Simulation summary

Within r2SCAN, a neutral vacancy on the Y sublattice in Y3PtAl3Si2 (P-62m) (27-atom cell) is found to have an average outward displacement of the defect's nearest neighbors of -0.039 angstrom and a largest displacement magnitude among host-lattice atoms of 0.071 angstrom.

Ba3La2Y2O9 (R3) was studied in SCAN (remark: doubtful: it includes the strain energy of another functional's geometry), where its formation energy referenced to the R3 phases of Ba3Y4O9 and Ba3La4O9 equals -5.588 meV per atom.

Within PBEsol, the (001) surface of Y4CoPd (C2/c) (10.2 Å film) is found to have a surface energy per unit area of 1.15 J m-2.

Within HSE06, a Nb-on-Re substitution in SrReO3 (C2/m) (1 in 6) is found to have a computed max. energy gap near E_F of 1.791 eV, a computed E_gap (HOMO-LUMO) of 1.791 eV, a net spin magnetization integrated over the cell of 2 μB and a maximum local spin moment of 0.727 μB.

Within r2SCAN, Y3ZnGa2 (P-3m1) is found to have an a-axis lattice constant of 5.039 angstrom and a lattice constant c of 12.35 angstrom.

Within HSE06+D3, a 2D sheet of SiBiTe3 (P-31m) (2 layers) is found to have a mean NN distance of 2.598 angstrom, a vertical distance between the top and bottom atoms of 11.36 angstrom and an average layer-to-layer distance of 7.394 angstrom.

Bi substituting for Te in TeO2 (C2/c) (1 in 8) was studied in rVV10, where its ΔE_sub equals 0.40 eV.

A 2D sheet of WMo2S5Te (Cm) (3 layers) was studied in HSE12s (remark: doubtful: the gap is so narrow that the bands may be inverted), where its harmonic average of the effective mass of holes over crystal directions equals 1.422 m_0.

A Co-on-Mn substitution in ZrTi3Mn2 (P4/mmm) (12.5% Co) was studied in optB88-vdW, where its mean density of states in a window of roughly ±0.4 eV centred on E_F equals 1.092 states/eV per atom.

Within HSE06, a Si-on-P substitution in orthorhombic PVO4 (Cmcm) (1 in 6) (remark: not the ground state) is found to have a computed max. energy gap near E_F of 1.420 eV, a computed E_gap (HOMO-LUMO) of 0.526 eV, a net spin magnetization integrated over the cell of 11 μB and a maximum local spin moment of 1.883 μB.

A Sb-on-P substitution (site 6 of 6) in In7P6As (Cm) (16.7% Sb) was studied in HSE06, where its a-axis lattice constant equals 18.54 angstrom, its unit-cell edge length b equals 4.258 angstrom, its lattice constant c equals 10.42 angstrom, its ⟨d⟩ from the doped site to its 4 NNs equals 2.769 angstrom and its ΔV_atom/V_atom equals 4.549 %.

A neutral vacancy on the Ge sublattice (next to 3 As and 1 Ge) in Ge3As2P (C2/m) (36-atom cell, from the pure elements) was studied in r2SCAN (remark: doubtful: it includes the strain energy of another functional's geometry), where its energy of formation equals 2.74 eV.

Within PBEsol+DMFT, a (100)-oriented film of Mn2ZrGe2 (about 8 Å thick (on the ordered crystal's own axes)) is found to have a long-time d-shell moment in the paramagnet (maximum over sites) of 3.074 μB and a largest instantaneous d-shell magnetic moment of 3.325 μB.

A vanadium-on-Ti substitution in TiCo (Pm-3m) (1 in 16) was studied in PBEsol, where its a-axis lattice constant equals 2.936 angstrom, its ⟨d⟩ from the doped site to its 8 NNs equals 2.558 angstrom and its ΔV_atom/V_atom equals -0.470 %.

Within r2SCAN, a neutral Al antisite on the Ag site (next to 5 Ag and 7 Al) in Ag3Al5 (P2/m) (32-atom cell, Ag-rich) is found to have an energy of formation of 0.27 eV.

SrPtZn (P-62m) was studied in LDA, where its cell volume per atom equals 20.5 Å³/atom.